Simulation summary

dehydroxylated α-quartz SiO$_2$(0001) with a siloxane-bridge termination, band of the antisymmetric deformation of CH3 bonded to N (4 modes per cell) at the reacting site after the step SiMe3(NMe2) → SiMe3* + NMe2*, 1.4 nm² supercell
functional: DFT-PBEsol
remark: not checked against measurements; the product may have lower forms
I$_{IR}$ per cell (E ⊥ surface): 13 km/mol